1. Ge, complex formed by N on a lattice site and interstitial O, minimum-energy configuration at every charge state: DFT (r2SCAN) V_rel (q = 0) -5.4 Å³, (dE_f/dε_∥)_min over orientations, (001) biaxial strain, tension positive, q = 0 24 meV/%, (dE_f/dε_∥)_max over orientations, (001) biaxial strain, tension positive, q = 0 46 meV/%, strain derivative of the defect formation energy for uniaxial stress along [110] (tensile strain positive), charge state 0, minimum over defect orientations -76 meV/%, highest slope of formation energy vs. tensile strain among defect orientations, uniaxial stress along [110], charge 0 99 meV/%
2. fluorinated α-Al2O3(0001), θ(F) = 15.3 nm⁻², ligand transfer F* + HI → I* + HF, which hands I to a top Al atom (originally bonded to 3 O and 3 F), periodic surface cell, 1.37 nm² in area: r²SCAN+rVV10 (remark: this method missed its lab check on barriers; a lower path may exist) barrier height measured from the adsorbed state 3.66 eV, TS energy relative to separated reactants 3.50 eV, E_a,rev (from an intermediate) 1.81 eV, effective activation energy E_a,eff (largest uphill climb from any state to a later one, desorption included) 3.66 eV
3. amorphous InZnO_x (In/Zn = 1/3), O atom (of a hydroxyl; neighbours Zn at 2.09 Å (which has 4 O), Zn at 2.13 Å (5 O), In at 2.19 Å (6 O); H at 0.976 Å; 0.98 Å from the defect) at interstitial H (charge -1; as a hydroxyl; nearest metals Zn at 2.3 Å, Zn at 2.5 Å, Zn at 2.6 Å, In at 2.7 Å and Zn at 3.0 Å): HSE06 ΔSCF on r²SCAN geometries (remark: a learned potential made the glass; it may ionize in a larger cell; metals trap two of the electrons, and in HSE06 such forms are almost never as stable as charge +1; without the cell's charged background, about 0.2 eV higher per unit of positive charge) ΔE_B(O 1s) with respect to the pristine-film O average 1.75 eV
4. Bi-doped polar orthorhombic ZrO2 (Pca2₁) with Bi on 18.8% of cation sites and charge-compensating vacancies on 4.69% of O sites, 0 GPa, Zr26Bi6O61 quasirandom supercell, single configuration, single domain, 1-axis on the long axis, 3-axis on the polarization vector as defined from cubic fluorite: hybrid DFT (HSE06) (remark: not checked against measurements; a more distorted form of the stress-free polar phase is lower) elastic stiffness constant C44 64 GPa, elastic stiffness constant C55 33 GPa, elastic stiffness constant C66 76 GPa
5. aqueous cleavage of the Si-O bond of SiH-O at a corner of the cage Si4O6, whose other corners bear H (a cluster model of hydrogen silsesquioxane) by OH⁻, 3 additional explicit H₂O, etchant at 1 mol L⁻¹, associative reaction path: PBE0-D3(BJ)/SMD//B3LYP-D4 (remark: this method missed its lab check; no saddle was found, so a constrained structure stands in for it) G(TS1) − G(separated reactants) for Si–O formation at 25 °C 44.9 kJ mol⁻¹
6. amorphous InGaO_x (In/Ga = 1/2), Ga atom (bonded to 6 O; to 5 O without the defect; 2.35 Å from the defect) at interstitial H (charge -1; as a hydroxyl; nearest metals Ga at 2.3 Å, Ga at 2.5 Å, In at 2.7 Å, Ga at 2.9 Å and In at 3.1 Å): LAK on r²SCAN geometries (remark: such values missed their lab check; a learned potential made the glass; metals trap two of the electrons, and in HSE06 such forms are almost never as stable as charge +1) ⁷¹Ga quadrupolar coupling constant C_Q 10.5 MHz
7. a free-standing (111) film of 5 cation layers cut from polar orthorhombic (Pca21) HfO2, polar axis c, with 3 H2O taken up on each face and 1 × (H⁺ taken off on the positive face and H⁺ added on the negative face) per 45 Å² cell: r²SCAN on r²SCAN+rVV10 geometries (remark: not checked against measurements; sensitive to the arrangement of H) ΔE_vac (P+ surface minus P− surface) 0.97 eV
8. Ru (Fm-3m, cubic), manganese replacing ruthenium at the intrinsic stacking fault on the (111) plane: RPBE on r²SCAN geometries (remark: not checked against measurements) segregation energy at the site closest to the fault plane (negative = bound) 0.096 eV, ΔE_seg (most favorable site near the fault, negative = segregation favored) -0.037 eV